Simulation summary

formula  space group  case  theory  bulk modulus B [GPa]  experiment
cubic indium monophosphide  F-43m, No. 216  -1% biaxial strain in the (001) plane  GGA-PBEsol  69  unstrained InP (zincblende, F-43m): bulk modulus = 72.3 GPa